crystal, symmetry, case, theory, net magnetization [Bohr magnetons per atom]
WFeCu2Sb2, P4mm, "+4.5% uniaxial strain along [110], other dimensions held", GGA-PBE, 0.00